Simulation summary

| Crystal | Space group | Theory | Shear modulus G [GPa] | Tensile modulus [GPa] | Lateral contraction ratio ν | Crystallographic density D_x [g/cm3] | Bulk modulus B [GPa] | Universal anisotropy index A^U |
|---|---|---|---|---|---|---|---|---|
| Nb2CrMn5B2 | P4/mbm | r²SCAN | 117 | 270 | 0.16 | 7.53 | 129 | 0.51 |